Computed values

According to TASK, an As vacancy near the HfO2/Ga-terminated GaAs(001) interface (interface 1 (HfO2 on the upper cation-terminated (001) face of GaAs), 7.6 Å into GaAs, bonded to 4 Ga) (remark: one site in one model; the same calculation in HSE06 missed its lab check) has a +1/-1 trap level above the GaAs valence band edge of 0.49 eV.